Computed values

compound  space group  theory  result
CsLiMoP2  I-4m2, tetragonal  HSE06  volume 25 Å³ per atom
Y2Ti2O5S2  I4/mmm  r2SCAN  volume 15 Å³ per atom
FeSbO4  Cmm2  r2SCAN+U  ΔH_f -1.7 eV/atom
Y3Sn  Pm-3m, cubic  r2SCAN  calculated density 5.56 g/cm³; E_coh per atom 4.37 eV/atom; total density of states (TDOS) at E_F 0.628 per eV per atom